Compound & Space group & Theory & Remark & B/G & v$_{l}$ [km s⁻¹] & Shear sound velocity [km s⁻¹] & Average speed of sound [km s⁻¹] & Debye temperature (Θ$_{D}$) [K] & Minimum lattice thermal conductivity [W m⁻¹ K⁻¹] \\
\hline
Er2CoAl3 & P63/mmc & DFT (r2SCAN) & metallic, and in good metals electrons carry most of the heat & 1.40 & 5.00 & 3.03 & 3.35 & 378 & 0.89 \\